Computed values

With RPBE ΔSCF on r2SCAN+rVV10 geometries, we obtain for a C atom (in C3H9Si; bonded to 3 H and Si; one of 3 alike) of the adsorbed product of the step SiMe3(NMe2) → SiMe3* + NMe2* on clean (111) surface of aluminum (adsorption density 0.91 nm⁻²) (remark: not checked against measurements; the product may have lower forms) a core-level C 1s binding-energy shift (relative to C bonded to 3 H and Si in gaseous SiMe3(NMe2), after adding the adsorbate-free surface's work function) of -1.78 eV.

With PBEsol ΔSCF on r2SCAN+rVV10 geometries, we obtain for a C atom (in C2H6N; bonded to 3 H and N; one of 2 alike) of reacted Sn(NMe2)4 (split into C6H19N3Sn (with H from the slab, on Si) and C2H6N (on Si)) on Si(100)-(2×1) with one OH and one H coadsorbed on each dimer in a non-alternating arrangement along the row (adsorption density 0.85 nm⁻²) (remark: not checked against measurements; other products may be lower) a core-level C 1s binding-energy shift (relative to C bonded to 3 H and N in gaseous Sn(NMe2)4) of -1.10 eV.

Calculations on a C atom (bonded to 3 H and N; one of 8 alike) of intact adsorbed Mo(NMe2)4 on clean (0001) surface of ruthenium (adsorption density 0.99 nm⁻²) with r2SCAN ΔSCF on r2SCAN+rVV10 geometries (remark: not checked against measurements) yield a core-level C 1s binding-energy shift (relative to C bonded to 3 H and N in gaseous Mo(NMe2)4, after adding the adsorbate-free surface's work function) of 0.01 eV, an initial-state part of the C 1s shift (relative to C bonded to 3 H and N in gaseous Mo(NMe2)4, after adding the adsorbate-free surface's work function) of 2.20 eV and a final-state (screening) part of the C 1s shift (relative to C bonded to 3 H and N in gaseous Mo(NMe2)4, after adding the adsorbate-free surface's work function) of -2.19 eV.

With r2SCAN ΔSCF on r2SCAN+rVV10 geometries, we obtain for a C atom (in C5H15N2Si; bonded to 3 H and N; one of 4 alike) of the adsorbed product of the step O-H* + SiMe2(NMe2)2 → O-SiMe(NMe2)2* + CH4 on amorphous SiO2 with a surface OH density of 4.1 nm⁻² (adsorption density 0.69 nm⁻²) (remark: not checked against measurements; one small patch, and a learned potential made the glass; the surface is metastable, as it has a lower form; the product may have lower forms) a core-level C 1s binding-energy shift (relative to C bonded to 3 H and N in gaseous SiMe2(NMe2)2) of -0.05 eV, an initial-state part of the C 1s shift (relative to C bonded to 3 H and N in gaseous SiMe2(NMe2)2) of 0.74 eV and a final-state (screening) part of the C 1s shift (relative to C bonded to 3 H and N in gaseous SiMe2(NMe2)2) of -0.79 eV.

Calculations on a C atom (bonded to H, 2 C and Hf; one of 8 alike) of intact adsorbed Hf(MeCp)2Me(OMe) on hydroxylated monoclinic HfO2(-111) surface (2.3 terminal OH/nm², 2.3 bridging OH/nm²) (adsorption density 0.76 nm⁻²) with PBEsol ΔSCF on r2SCAN+rVV10 geometries (remark: not checked against measurements) yield a core-level C 1s binding-energy shift (relative to C bonded to H, 2 C and Hf in gaseous Hf(MeCp)2Me(OMe), 1.41, 1.42 and 2.53 Å from its heavy neighbours) of -0.28 eV.

With PBEsol ΔSCF on r2SCAN+rVV10 geometries, we obtain for a C atom (bonded to 3 H and N; one of 6 alike) of intact adsorbed ZrCp(NMe2)3 on clean (111) surface of rhodium (adsorption density 1.01 nm⁻²) (remark: not checked against measurements) a core-level C 1s binding-energy shift (relative to C bonded to 3 H and N in gaseous ZrCp(NMe2)3, after adding the adsorbate-free surface's work function) of -0.28 eV.

Calculations on a C atom (in C2H5O; bonded to 3 H and C) of reacted Si(OEt)4 (split into C6H15O3Si (on O and Zn) and C2H5O (on Zn)) on clean surface of InGaZnO4 in the amorphous phase (adsorption density 0.86 nm⁻²) with HSE06 ΔSCF on r2SCAN+rVV10 geometries (remark: not checked against measurements; one small patch, and a learned potential made the glass; other products may be lower) yield a core-level C 1s binding-energy shift (relative to C bonded to 3 H and C in gaseous Si(OEt)4) of -0.21 eV.

With PBEsol ΔSCF on HSE06 geometries, we obtain for a C atom (bonded to 1 C at 1.52 Å and 3 Si at 1.95 to 2.01 Å; 1.5 Å from the defect's centre; 1.3 Å into the 4H-SiC from the interface at the Si face (0001) of 4H-SiC) at a C dangling bond (backed by three C, a C on a Si site of the top layer) (charge +1; 1.2 Å into the 4H-SiC from the interface at the Si face (0001) of 4H-SiC) in a stack of 4H-SiC with SiO2 films on its polar faces (model 4) (remark: atoms' shifts narrowly missed their lab check; one small model of the interface) a core-level C 1s binding-energy shift (relative to the mean line inside the 4H-SiC without the defect) of 1.56 eV, an initial-state part of the C 1s shift (relative to the mean line inside the 4H-SiC without the defect) of 1.60 eV and a final-state (screening) part of the C 1s shift (relative to the mean line inside the 4H-SiC without the defect) of -0.04 eV.

With r2SCAN ΔSCF on r2SCAN+rVV10 geometries, we obtain for a C atom (bonded to 3 H and C) of intact adsorbed Pt(MeCp)Me3 on pristine RuAl(110) (adsorption density 1.00 nm⁻²) (remark: not checked against measurements; partly dissociated, with a bond stretched by over 18%; at best metastable, as a reacted form is lower) a core-level C 1s binding-energy shift (relative to C bonded to 3 H and C in gaseous Pt(MeCp)Me3, after adding the adsorbate-free surface's work function) of -1.35 eV, an initial-state part of the C 1s shift (relative to C bonded to 3 H and C in gaseous Pt(MeCp)Me3, after adding the adsorbate-free surface's work function) of 1.21 eV and a final-state (screening) part of the C 1s shift (relative to C bonded to 3 H and C in gaseous Pt(MeCp)Me3, after adding the adsorbate-free surface's work function) of -2.56 eV.

With r2SCAN ΔSCF on r2SCAN+rVV10 geometries, we obtain for a C atom (in C3H9Si; bonded to 3 H and Si; one of 3 alike) of reacted SiHMe3 (split into C3H9Si (on Ir) and H (on Ir)) on bare Ir(111) (coverage 0.98 per nm²) (remark: not checked against measurements; other products may be lower) a core-level C 1s binding-energy shift (relative to C bonded to 3 H and Si in gaseous SiHMe3, after adding the adsorbate-free surface's work function) of -1.41 eV, an initial-state part of the C 1s shift (relative to C bonded to 3 H and Si in gaseous SiHMe3, after adding the adsorbate-free surface's work function) of 0.68 eV and a final-state (screening) part of the C 1s shift (relative to C bonded to 3 H and Si in gaseous SiHMe3, after adding the adsorbate-free surface's work function) of -2.09 eV.

With HSE06 ΔSCF on r2SCAN geometries, we obtain for C on N's site next to interstitial H in wurtzite AlN (P63mc) (charge 0, atom: C with 1 H at 1.09 Å and 4 Al at 1.94 to 1.99 Å, part of the defect) (remark: such values missed their lab check) a core-level C 1s binding-energy shift (relative to C on N's site at charge -1) of 2.30 eV.

With PBEsol ΔSCF on r2SCAN+rVV10 geometries, we obtain for a C atom (in C2H4O; bonded to H, O and C, and to O of the surface) of reacted MeCHO (bonded to the surface, from which H2O came loose) on amorphous Al2O3 with a surface OH density of 7.2 nm⁻² (adsorption density 0.90 nm⁻²) (remark: not checked against measurements; one small patch, and a learned potential made the glass; the surface is metastable, as it has a lower form; other products may be lower) a core-level C 1s binding-energy shift (relative to C bonded to H, O and C in gaseous MeCHO) of -1.36 eV.

Calculations on a C atom (bonded to 3 H and Si; one of 2 alike) of intact adsorbed SiMe2(NMe2)2 on bare, unpassivated (001) surface of the C54 polymorph of TiSi2 (adsorption density 0.64 nm⁻²) with RPBE ΔSCF on r2SCAN+rVV10 geometries (remark: not checked against measurements; the thin slab distorts; the surface is metastable, as it has a lower form; the hole is probably overscreened in this small cell) yield a core-level C 1s binding-energy shift (relative to C bonded to 3 H and Si in gaseous SiMe2(NMe2)2, after adding the adsorbate-free surface's work function) of -0.77 eV.

Calculations on a carbon–magnesium defect pair (C_Si–Mg_Si) in β-silicon nitride (P6_3/m, #176) (charge 0, atom: C with 3 N at 1.32 to 1.42 Å, part of the defect) with HSE06 ΔSCF on r2SCAN geometries (remark: such values missed their lab check) yield a core-level C 1s binding-energy shift (relative to C on Si's site at charge 0) of -0.91 eV.

Calculations on a C atom (in C8H8O2Ru; bonded to O and Ru, and to 3 Mo of the surface) of reacted tricarbonyl(1,3-cyclohexadiene)ruthenium (split into C8H8O2Ru (on Mo and O) and CO (on Mo)) on O(2×1)/Mo(110) with threefold-hollow adsorption at θ_O = 0.5 (adsorption density 0.89 nm⁻²) with r2SCAN ΔSCF on r2SCAN+rVV10 geometries (remark: not checked against measurements; other products may be lower) yield a core-level C 1s binding-energy shift (relative to C bonded to O and Ru in gaseous Ru(chd)(CO)3, after adding the adsorbate-free surface's work function) of -2.71 eV, an initial-state part of the C 1s shift (relative to C bonded to O and Ru in gaseous Ru(chd)(CO)3, after adding the adsorbate-free surface's work function) of 0.70 eV and a final-state (screening) part of the C 1s shift (relative to C bonded to O and Ru in gaseous Ru(chd)(CO)3, after adding the adsorbate-free surface's work function) of -3.41 eV.

Calculations on the ruthenium interstitial (Ru_i) in 4H-silicon carbide (4H polytype, charge +2, atom: C with 4 Si at 1.90 to 2.00 Å and 1 Ru at 2.22 Å, 2.2 Å from the defect) with r2SCAN ΔSCF (remark: such values missed their lab check) yield a core-level C 1s binding-energy shift (relative to the same site in the perfect crystal) of 1.51 eV, a core-level C 1s binding-energy shift (relative to the mean over C's sites in the perfect crystal) of 1.54 eV, an initial-state part of the C 1s shift (relative to the same site in the perfect crystal) of 1.75 eV and a final-state (screening) part of the C 1s shift (relative to the same site in the perfect crystal) of -0.24 eV.